Calculated properties

| Formula | Functional | Remark | Bond dissociation energy at 0 K [eV] |
|---|---|---|---|
| removal of NH2 from gaseous IrF(NH2) to leave IrF | ωB97M-V//ωB97X-D3(BJ) | not checked against measurements; includes a large, rough spin-orbit shift; a ground state's spin is unsure | 3.62 |